Relaxed structures from a DFT study of Ir(Me-amd)(CO)2 adsorbed on Ir(111) precovered with 5.6 CO per nm²

They can include metastable forms and reference structures, such as a clean host or a free molecule. Learned potentials proposed many of the starting structures, and made any amorphous part.

A slab (C15H9Ir151N2O11), relaxed in rev-vdW-DF2 with the first 100 atoms held:
188
Lattice="13.643 0 0 -6.8215 11.8152 0 0 0 35" pbc="T T F"
Ir 1.364 0.788 6
Ir 4.093 0.788 6
Ir 6.821 0.788 6
Ir 9.55 0.788 6
Ir 12.279 0.788 6
Ir 0 3.151 6
Ir 2.729 3.151 6
Ir 5.457 3.151 6
Ir 8.186 3.151 6
Ir 10.914 3.151 6
Ir -1.364 5.514 6
Ir 1.364 5.514 6
Ir 4.093 5.514 6
Ir 6.822 5.514 6
Ir 9.55 5.514 6
Ir -2.729 7.877 6
Ir 0 7.877 6
Ir 2.729 7.877 6
Ir 5.457 7.877 6
Ir 8.186 7.877 6
Ir -4.093 10.24 6
Ir -1.364 10.24 6
Ir 1.364 10.24 6
Ir 4.093 10.24 6
Ir 6.822 10.24 6
Ir 0 0 8.228
Ir 2.729 0 8.228
Ir 5.457 0 8.228
Ir 8.186 0 8.228
Ir 10.914 0 8.228
Ir -1.364 2.363 8.228
Ir 1.364 2.363 8.228
Ir 4.093 2.363 8.228
Ir 6.822 2.363 8.228
Ir 9.55 2.363 8.228
Ir -2.729 4.726 8.228
Ir 0 4.726 8.228
Ir 2.729 4.726 8.228
Ir 5.457 4.726 8.228
Ir 8.186 4.726 8.228
Ir -4.093 7.089 8.228
Ir -1.364 7.089 8.228
Ir 1.364 7.089 8.228
Ir 4.093 7.089 8.228
Ir 6.821 7.089 8.228
Ir -5.457 9.452 8.228
Ir -2.729 9.452 8.228
Ir 0 9.452 8.228
Ir 2.729 9.452 8.228
Ir 5.457 9.452 8.228
Ir 0 1.575 10.456
Ir 2.729 1.575 10.456
Ir 5.457 1.575 10.456
Ir 8.186 1.575 10.456
Ir 10.914 1.575 10.456
Ir -1.364 3.938 10.456
Ir 1.364 3.938 10.456
Ir 4.093 3.938 10.456
Ir 6.822 3.938 10.456
Ir 9.55 3.938 10.456
Ir -2.729 6.301 10.456
Ir 0 6.301 10.456
Ir 2.729 6.301 10.456
Ir 5.457 6.301 10.456
Ir 8.186 6.301 10.456
Ir -4.093 8.665 10.456
Ir -1.364 8.665 10.456
Ir 1.364 8.665 10.456
Ir 4.093 8.665 10.456
Ir 6.821 8.665 10.456
Ir -5.457 11.027 10.456
Ir -2.729 11.027 10.456
Ir 0 11.027 10.456
Ir 2.729 11.027 10.456
Ir 5.457 11.027 10.456
Ir 1.364 0.788 12.684
Ir 4.093 0.788 12.684
Ir 6.821 0.788 12.684
Ir 9.55 0.788 12.684
Ir 12.279 0.788 12.684
Ir 0 3.151 12.684
Ir 2.729 3.151 12.684
Ir 5.457 3.151 12.684
Ir 8.186 3.151 12.684
Ir 10.914 3.151 12.684
Ir -1.364 5.514 12.684
Ir 1.364 5.514 12.684
Ir 4.093 5.514 12.684
Ir 6.822 5.514 12.684
Ir 9.55 5.514 12.684
Ir -2.729 7.877 12.684
Ir 0 7.877 12.684
Ir 2.729 7.877 12.684
Ir 5.457 7.877 12.684
Ir 8.186 7.877 12.684
Ir -4.093 10.24 12.684
Ir -1.364 10.24 12.684
Ir 1.364 10.24 12.684
Ir 4.093 10.24 12.684
Ir 6.822 10.24 12.684
Ir 2.722 0.017 14.909
Ir 5.459 0.006 14.887
Ir 8.188 0.006 14.894
Ir -1.365 2.37 14.898
Ir 1.371 2.358 14.9
Ir 4.085 2.358 14.901
Ir 6.837 2.371 14.931
Ir 9.536 2.362 14.905
Ir -2.718 4.728 14.93
Ir -0.017 4.727 14.909
Ir 2.727 4.734 14.897
Ir 5.462 4.722 14.899
Ir 8.18 4.715 14.907
Ir -4.089 7.082 14.898
Ir -1.37 7.073 14.906
Ir 1.373 7.093 14.932
Ir 4.077 7.087 14.908
Ir 6.819 7.094 14.897
Ir -2.732 9.449 14.888
Ir 0.011 9.443 14.9
Ir 2.721 9.44 14.907
Ir 8.163 9.447 14.908
Ir 5.466 9.457 14.931
Ir 4.095 11.809 14.9
Ir 6.809 11.802 14.905
Ir 10.916 1.578 17.048
Ir 1.369 3.938 17.05
Ir 4.09 3.933 17.045
Ir 5.459 6.303 17.047
Ir 8.187 6.298 17.048
Ir 2.729 11.026 17.05
Ir 5.444 1.55 17.064
Ir 0.005 1.571 17.05
Ir 9.546 3.936 17.065
Ir -0.005 6.299 17.068
Ir -4.075 8.692 17.053
Ir -1.383 8.689 17.057
Ir 4.087 8.663 17.066
Ir -5.442 11.028 17.068
Ir -2.722 11.022 17.067
Ir -0.027 11.034 17.054
Ir 2.733 1.575 17.313
Ir 8.194 1.555 17.301
Ir -1.35 3.922 17.302
Ir 6.811 3.962 17.301
Ir -2.738 6.334 17.307
Ir 2.738 6.284 17.3
Ir 6.838 8.647 17.299
Ir 1.349 8.692 17.302
Ir 5.449 11.052 17.304
C 8.305 1.401 19.133
C 2.714 1.706 19.147
C -1.247 3.749 19.136
C 6.7 4.098 19.137
C 2.828 6.126 19.136
C -2.851 6.454 19.14
C 6.921 8.447 19.127
C 1.23 8.839 19.132
C 5.365 11.189 19.139
H -2.615 10.555 19.838
O 8.372 1.301 20.285
O 2.702 1.81 20.3
O -1.182 3.634 20.285
O 6.625 4.182 20.289
O 2.881 6.026 20.288
O -2.927 6.538 20.293
O 6.976 8.314 20.277
O 1.141 8.938 20.284
O 5.315 11.276 20.293
H -5.129 10.854 20.711
H -3.288 9.217 20.794
H -1.533 9.551 20.837
C -2.528 10.011 20.8
H -0.085 11.184 21.51
C -5.207 11.007 21.801
C -2.746 10.94 21.94
H -5.936 11.807 21.985
H -5.603 10.078 22.248
N -3.937 11.368 22.378
C -0.38 11.322 22.56
N -1.803 11.516 22.697
H 6.965 0.389 22.949
H -0.039 10.442 23.134
Ir 3.674 0.732 23.883
C 2.173 1.509 24.657
C 4.771 1.611 25.098
O 1.219 1.993 25.091
O 5.49 2.127 25.841

A slab (C15H9Ir151N2O11), relaxed in rev-vdW-DF2 with the first 100 atoms held:
188
Lattice="13.643 0 0 -6.8215 11.8152 0 0 0 35" pbc="T T F"
Ir 1.364 0.788 6
Ir 4.093 0.788 6
Ir 6.821 0.788 6
Ir 9.55 0.788 6
Ir 12.279 0.788 6
Ir 0 3.151 6
Ir 2.729 3.151 6
Ir 5.457 3.151 6
Ir 8.186 3.151 6
Ir 10.914 3.151 6
Ir -1.364 5.514 6
Ir 1.364 5.514 6
Ir 4.093 5.514 6
Ir 6.822 5.514 6
Ir 9.55 5.514 6
Ir -2.729 7.877 6
Ir 0 7.877 6
Ir 2.729 7.877 6
Ir 5.457 7.877 6
Ir 8.186 7.877 6
Ir -4.093 10.24 6
Ir -1.364 10.24 6
Ir 1.364 10.24 6
Ir 4.093 10.24 6
Ir 6.822 10.24 6
Ir 0 0 8.228
Ir 2.729 0 8.228
Ir 5.457 0 8.228
Ir 8.186 0 8.228
Ir 10.914 0 8.228
Ir -1.364 2.363 8.228
Ir 1.364 2.363 8.228
Ir 4.093 2.363 8.228
Ir 6.822 2.363 8.228
Ir 9.55 2.363 8.228
Ir -2.729 4.726 8.228
Ir 0 4.726 8.228
Ir 2.729 4.726 8.228
Ir 5.457 4.726 8.228
Ir 8.186 4.726 8.228
Ir -4.093 7.089 8.228
Ir -1.364 7.089 8.228
Ir 1.364 7.089 8.228
Ir 4.093 7.089 8.228
Ir 6.821 7.089 8.228
Ir -5.457 9.452 8.228
Ir -2.729 9.452 8.228
Ir 0 9.452 8.228
Ir 2.729 9.452 8.228
Ir 5.457 9.452 8.228
Ir 0 1.575 10.456
Ir 2.729 1.575 10.456
Ir 5.457 1.575 10.456
Ir 8.186 1.575 10.456
Ir 10.914 1.575 10.456
Ir -1.364 3.938 10.456
Ir 1.364 3.938 10.456
Ir 4.093 3.938 10.456
Ir 6.822 3.938 10.456
Ir 9.55 3.938 10.456
Ir -2.729 6.301 10.456
Ir 0 6.301 10.456
Ir 2.729 6.301 10.456
Ir 5.457 6.301 10.456
Ir 8.186 6.301 10.456
Ir -4.093 8.665 10.456
Ir -1.364 8.665 10.456
Ir 1.364 8.665 10.456
Ir 4.093 8.665 10.456
Ir 6.821 8.665 10.456
Ir -5.457 11.027 10.456
Ir -2.729 11.027 10.456
Ir 0 11.027 10.456
Ir 2.729 11.027 10.456
Ir 5.457 11.027 10.456
Ir 1.364 0.788 12.684
Ir 4.093 0.788 12.684
Ir 6.821 0.788 12.684
Ir 9.55 0.788 12.684
Ir 12.279 0.788 12.684
Ir 0 3.151 12.684
Ir 2.729 3.151 12.684
Ir 5.457 3.151 12.684
Ir 8.186 3.151 12.684
Ir 10.914 3.151 12.684
Ir -1.364 5.514 12.684
Ir 1.364 5.514 12.684
Ir 4.093 5.514 12.684
Ir 6.822 5.514 12.684
Ir 9.55 5.514 12.684
Ir -2.729 7.877 12.684
Ir 0 7.877 12.684
Ir 2.729 7.877 12.684
Ir 5.457 7.877 12.684
Ir 8.186 7.877 12.684
Ir -4.093 10.24 12.684
Ir -1.364 10.24 12.684
Ir 1.364 10.24 12.684
Ir 4.093 10.24 12.684
Ir 6.822 10.24 12.684
Ir 2.722 0.015 14.906
Ir 5.459 0.006 14.886
Ir 8.188 0.006 14.894
Ir -1.365 2.371 14.899
Ir 1.372 2.358 14.902
Ir 4.083 2.358 14.903
Ir 6.837 2.372 14.931
Ir 9.536 2.362 14.905
Ir -2.717 4.729 14.932
Ir -0.017 4.726 14.91
Ir 2.727 4.734 14.898
Ir 5.461 4.721 14.9
Ir 8.18 4.715 14.907
Ir -4.089 7.081 14.898
Ir -1.369 7.073 14.907
Ir 1.374 7.093 14.933
Ir 4.076 7.087 14.909
Ir 6.819 7.094 14.898
Ir -2.731 9.449 14.888
Ir 0.011 9.443 14.899
Ir 2.722 9.44 14.906
Ir 8.164 9.446 14.906
Ir 5.466 9.457 14.931
Ir 4.095 11.81 14.899
Ir 6.809 11.803 14.904
Ir 10.915 1.579 17.048
Ir 4.088 3.93 17.048
Ir 5.459 6.305 17.049
Ir 8.186 6.299 17.048
Ir 2.73 11.027 17.049
Ir 0.005 1.572 17.05
Ir 5.443 1.55 17.062
Ir 1.371 3.935 17.052
Ir 9.546 3.936 17.066
Ir -0.005 6.299 17.069
Ir -4.075 8.694 17.053
Ir -1.383 8.691 17.058
Ir 4.088 8.663 17.067
Ir -5.443 11.028 17.063
Ir -2.721 11.021 17.064
Ir -0.028 11.034 17.053
Ir 2.732 1.57 17.317
Ir 8.193 1.555 17.301
Ir -1.35 3.923 17.308
Ir 6.811 3.961 17.301
Ir -2.739 6.336 17.308
Ir 2.738 6.283 17.305
Ir 6.838 8.649 17.296
Ir 1.35 8.693 17.299
Ir 5.449 11.053 17.301
C 8.289 1.384 19.134
C -1.243 3.775 19.139
C 6.708 4.105 19.137
C 2.809 6.117 19.136
C -2.844 6.477 19.14
C 6.933 8.482 19.131
C 1.255 8.843 19.129
C 5.352 11.2 19.137
C 2.711 1.584 19.158
O 8.346 1.271 20.285
O 2.696 1.596 20.315
O -1.174 3.686 20.293
O 6.64 4.197 20.288
O 2.844 6.01 20.29
O -2.909 6.571 20.293
O 6.993 8.374 20.281
O 1.192 8.937 20.283
O 5.288 11.297 20.288
H -0.645 7.286 21.868
H 0.891 6.432 22.121
H -0.647 5.555 22.297
C -0.15 6.517 22.473
H 0.486 9.278 22.78
H -1.216 9.546 23.249
C -0.203 9.333 23.635
C -0.176 6.88 23.917
H 0.383 4.225 24.003
H 0.097 10.177 24.267
N -0.181 8.122 24.418
H -1.265 4.225 24.692
C -0.232 4.589 24.839
N -0.191 6.026 24.949
H 0.149 4.146 25.767
Ir -0.302 7.508 26.39
C -0.375 9.109 27.326
O -0.417 10.131 27.865
C -0.397 6.566 27.989
O -0.459 5.945 28.962
